We ran HSE06 on r2SCAN+rVV10 geometries on monoclinic (P21/c) Hf0.5Zr0.5O2 with S on 3.12% of the anion sites (cell and ions relaxed to zero stress, single Hf16Zr16O62S2 SQS cell) (remark: not checked against measurements) and found that its highest occupied state relative to that of the ferroelectric Pca2_1 phase (anion alignment) is -0.03 eV and its conduction band edge relative to that of the polar Pca21 phase, with levels aligned at the anions is -0.12 eV.